DFT results

- monoclinic Al<sub>5</sub>Ga<sub>3</sub>P<sub>2</sub>Sb<sub>6</sub> (space group Pm, no. 6): DFT-HSE06 (remark: doubtful: it includes the strain energy of another functional's geometry) ΔE<sub>mix</sub> vs. R3m Ga<sub>4</sub>PSb<sub>3</sub> and R3m Al<sub>4</sub>PSb<sub>3</sub> 8.523 meV atom⁻¹
- monoclinic Al<sub>3</sub>Ga<sub>5</sub>P<sub>2</sub>Sb<sub>6</sub> (space group Pm, no. 6): DFT (LDA) (remark: doubtful: it includes the strain energy of another functional's geometry) ΔE<sub>mix</sub> vs. R3m Ga<sub>4</sub>PSb<sub>3</sub> and R3m Al<sub>4</sub>PSb<sub>3</sub> 3.039 meV atom⁻¹